Formula; System; Method; Remark; ⁷⁵As nuclear quadrupole coupling constant [MHz]; Electric field gradient asymmetry parameter; Voronoi atomic spin population ρ [electrons]; net s-electron spin within the atom's projector augmented-wave sphere [electrons]; Local p-channel spin population (PAW-sphere projection) [electrons]
GaAs; Zn_Ga–V_As center, charge -1, spin 1/2, about Cs symmetry, nucleus: As with 4 Ga at 2.44 to 2.52 Å, 5.96 Å from the atom with the most spin, mean of 2 alike; HSE06; this charge is never the stable one; 25.6; 0.60; 0.026; 0.005; 0.011